Simulation summary

When rhombohedral ordered Ba₀.₈Sr₀.₂H₂ (R-3m) is calculated with DFT-r2SCAN, the in-plane (ab) electron effective mass is 0.54 m₀ and the electron effective mass along c is 0.64 m₀.